DFT results

When the F_O-W_Hf complex in HfZrO4 (Pc) (polar orthorhombic phase, Hf and Zr in alternate (001) planes, charge -1, spin 1, on the O site with 2 Hf and 1 Zr at a mean 2.11 Å, about C1 symmetry, nucleus: O with 2 Zr at 2.13 to 2.25 Å, 1 W at 2.15 Å and 1 Hf at 2.21 Å, 2.15 Å from the atom with the most spin) is calculated with r2SCAN on HSE06 geometries, the quadrupole coupling eQVzz/h of ¹⁷O is 1.36 MHz and the net spin on the atom (in its Voronoi cell) is 0.086 electrons.